Computed values

| compound | symmetry | system | theory | result |
|---|---|---|---|---|
| Pd<sub>2</sub>AgCu<sub>2</sub>In | P-6m2 | at 12 GPa | WC | DOS near E<sub>F</sub> (about ±0.2 eV) 0.350 states/eV per atom |
| InC<sub>12</sub> | - | two-dimensional crystal, on the lattice of LiC12 | GGA-PBEsol | DOS near E<sub>F</sub> (about ±0.2 eV) 0.158 states/eV per atom |
| La<sub>2</sub>Ru<sub>3</sub>CoAl<sub>4</sub> | P-4m2 | - | r²SCAN | DOS near E<sub>F</sub> (about ±0.2 eV) 0.462 states/eV per atom; Hill-averaged shear modulus G<sub>H</sub> 29.47 GPa; VRH Young's modulus 80.75 GPa; elastic modulus C<sub>11</sub> 170.9 GPa; elastic modulus C<sub>12</sub> 101.0 GPa; elastic modulus C<sub>13</sub> 61.62 GPa |
| Ta<sub>2</sub>WB<sub>6</sub> | R-3m | +2% uniaxial strain along [11-20], other dimensions held | LAK | DOS near E<sub>F</sub> (about ±0.2 eV) 0.349 states/eV per atom |